Simulation summary

ordered Zr₀.₅Hf₀.₅N (P4/mmm, #123), on the lattice of ZrTiN2 by DFT (r2SCAN) -> DOS near EF (about ±0.2 eV) 0.272 states/eV per atom, average electron speed at the Fermi level 11.15 10⁵ m/s
ThCr2Si2-type SrPd₂Sb₂, +1.5% biaxial strain in the (001) plane, other dimensions held by DFT-PBE -> DOS near EF (about ±0.2 eV) 0.406 states/eV per atom, strain energy per atom 5.233 meV atom⁻¹, mean in-plane stress (negative in compression) 2.088 GPa